crystal & space group & case & functional & remark & substitutional energy [eV] \\
\hline
Pb4SSe3 & R-3m & Sb substituting for Se (site 1 of 2), 1 in 12 & LDA & - & 1.57 \\
O3-type sodium thiochromite & - & P_S, 1 of 14 replaced & PET-OMat-S (machine-learned potential) & - & 1.85 \\
Al2H3P3O9 & P63/m & Cl substituting for O (2-fold site), 1 in 18 & GGA-PBE & - & 4.52 \\
ordered KBr₀.₇₅Cl₀.₂₅ & Im3̄m, no. 229 & S_Br, 1 of 12 replaced & GGA-PBEsol & - & 3.11 \\
Sn₃S₂Se₄ & P3m1, no. 156 & Nb_Sn (site 2 of 3), 1 of 12 replaced & PET-MAD-S 1.6+D3(BJ) (machine-learned potential) & - & -1.50 \\
ordered Ta₀.₂₅Nb₀.₇₅As₀.₂₅P₀.₇₅ & Cm, no. 8 & O_P (site 3 of 3), 1 of 9 replaced & r²SCAN+D3(BJ)-ATM & doubtful: it includes the strain energy of another functional's geometry & -0.24 \\
ordered ZnSe₀.₅Te₀.₅ & P2, no. 3 & I_Te (site 1 of 2), 1 of 6 replaced & PBE+D3(BJ) & doubtful: it includes the strain energy of another functional's geometry & 0.27 \\
ordered CuAl₀.₅Ga₀.₅O₂ & P3̄m1, no. 164 & Na_Cu, 1 of 8 replaced & GGA-PBE & - & -0.96 \\
MnB₂MoO₆ & R3̄, no. 148 & Cr_Mo, 1 of 4 replaced & GGA-PBEsol & - & -1.04 \\
WMoS4 & R3m & As substituting for S (site 3 of 4), under +1% of biaxial strain in the (0001) plane, 1 in 16 & LDA & doubtful: it includes the strain energy of another functional's geometry & 1.99 \\
Zr5TiN6 & Pmmm & Nb substituting for Zr (site 1 of 3), 1 in 10 & PET-OMat-S (machine-learned potential) & - & 1.61 \\
Sr₂TiSnO₆ & I4/m, no. 87 & Ga_Sn, 1 of 4 replaced & RPBE & doubtful: it includes the strain energy of another functional's geometry & 0.70 \\
AlB2-type HfB2 & P6/mmm & V substituting for Hf, 1 in 8 & PET-OMAD-S (machine-learned potential) & - & 1.25 \\
RuCuAl & F4̄3m, no. 216 & Zn_Al, 1 of 8 replaced & GGA-PBE & - & 0.94 \\
Ta₂TiC₃ & C2/m, no. 12 & O_C (next to 6 Ta), -0.75% (112̄0) biaxial strain ({110} of the parent cubic lattice), 1 out of 12 replaced & r²SCAN+rVV10 & doubtful: it includes the strain energy of another functional's geometry & -2.20 \\
LiCu₃Al₄O₈ & C2, no. 5 & Zn_Al (site 1 of 3), 1 of 8 replaced & GGA-PBEsol & - & 4.05 \\
TiMo & Pm3̄m, no. 221 & vanadium replacing Mo, 1 of 16 replaced & MACE-MPA-0 (machine-learned potential) & - & 0.26 \\
InGaN2 & P3m1 & O substituting for N (next to 1 Ga and 3 In), under +1% of biaxial strain in the (0001) plane (on the ordered crystal's own axes), 1 in 18 & GGA-PBEsol & - & -2.11 \\
NbSiC₂ & P3m1, no. 156 & P_C (site 5 of 6), 1 of 18 replaced & r²SCAN & - & 0.05 \\
CsFeS2 & Imm2 & N substituting for S (6-fold site), 1 in 16 & r²SCAN & - & 2.52 \\
Cs₃AlO₃ & P2₁/c, no. 14 & P_O (site 2 of 3), 1 of 12 replaced & GGA-PBE & doubtful: it includes the strain energy of another functional's geometry & 4.55 \\
GeSc₂Te₄ & I4̄m2, no. 119 & Al_Ge, 1 of 5 replaced & SevenNet-0 (machine-learned potential) & - & -0.50 \\
Cu2FeSnS4 & Fmm2 & Sb substituting for Sn, 1 in 4 & r²SCAN & doubtful: it includes the strain energy of another functional's geometry & 1.25 \\
vanadium disilicide & P3₁12, no. 151 & Zn_Si, 1 of 18 replaced & r²SCAN+SOC & doubtful: it includes the strain energy of another functional's geometry & 0.97 \\